fluorinated monoclinic HfO2(001) with 7.6 × 10¹⁴ bridging F atoms/cm², surface Hf atom (bonded to 4 O and 2 F, and to Cl of the adsorbate; 0.9 Å below the adsorbate-free surface's top heavy atom) beside reacted HCl (split into Cl (on Hf) and H (on O)), adsorbate coverage of 0.95 per nm² by r2SCAN ΔSCF on r2SCAN+rVV10 geometries (remark: its lab check passed, but had no case like this; one of several forms of this termination; the surface is metastable, as it has a lower form; other products may be lower; less sure for a transition metal in a compound) → Hf 4f7/2 BE shift from the substrate signal 0.49 eV, initial-state Hf 4f7/2 chemical shift referenced to the substrate signal 0.24 eV, final-state contribution to the Hf 4f7/2 core-level shift relative to the substrate peak 0.25 eV